DFT results

When the reaction Ru(PhEt)(Et-chd) → Ru(PhEt)* + Et-chd* (Ru(PhEt)(Et-chd) = (1-ethyl-1,4-cyclohexadiene)(ethylbenzene)ruthenium) at a full inhibitor layer of pyridine (bound by pyridine → C5H4N* + ½ H2; 4.5 per nm²), less one molecule per cell, on clean TiN(100) (10 Pa gas pressure, 1.78 nm² cell) is calculated with transition-state theory on r2SCAN+rVV10 (remark: not checked against measurements; from a constrained structure, not a true saddle; with estimated vibrations), the log10 of the reaction probability at 250 °C is -42.5.
When the reaction Hf(NEtMe)4 → Hf(NEtMe)3* + NEtMe* (with further changes of bonds; Hf(NEtMe)4 = tetrakis(ethylmethylamido)hafnium) on hydroxylated m-ZrO₂(1̄11) surface (4.5 bridging OH/nm²) (10 Pa gas pressure, 1.33 nm² cell) is calculated with transition-state theory on optB88-vdW//r2SCAN+rVV10 (remark: r2SCAN+rVV10 missed its lab check on sticking probabilities; a higher saddle may lie on the way; an upper limit; no saddle was found), the log10 of the reaction probability at 250 °C is 0.0.
When the reaction [C4H9O3P]H* + MoO2Cl2 → [C4H9O3P]MoOCl2(OH)* at a full inhibitor layer of butylphosphonic acid (bound by BuPO3H2 → PC4H10O3* + ½ H2; 5.4 per nm²), less one molecule per cell, on bare W(110) (1.48 nm² cell, gas at 10 Pa) is calculated with transition-state theory on optB88-vdW//r2SCAN+rVV10 (remark: not checked against measurements; from a constrained structure, not a true saddle; its electronic state is in doubt; the reference layer relaxed to a lower form; the top may be a constrained point on the way into the layer; with estimated vibrations), the log10 of the reaction probability at 400 °C is -0.9.
We ran transition-state theory on r2SCAN+rVV10 on the reaction MoO2Cl2 → MoO2Cl* + Cl* at a full inhibitor layer of 2,2,6,6-tetramethyl-3,5-heptanedione (enol) (bound by Hthd → C11H19O2* + ½ H2; 1.3 per nm²) on clean (110) facet of Mo (10 Pa gas pressure, 1.54 nm² cell) (remark: not checked against measurements; an upper limit; with estimated vibrations) and found that its log10 of the reaction probability at 400 °C is 0.0.